Simulation summary

amorphous InGaZnO4 (a-InGaZnO4), O atom (bonded to 2 In and 2 Ga; 3.10 Å from the defect) at an O vacancy (charge 0; the missing O was bonded to 1 Ga and 3 Zn; nearest metals Zn at 1.7 Å, Zn at 1.8 Å, Ga at 1.8 Å, Zn at 2.6 Å and In at 3.4 Å) by r2SCAN (remark: not checked against measurements; a learned potential made the glass; with the core hole its sign may differ) => initial-state ΔBE(O 1s) vs. the O mean in the defect-free film -0.14 eV, ΔEB(O 1s, initial state) with respect to the same site in the defect-free cell -0.06 eV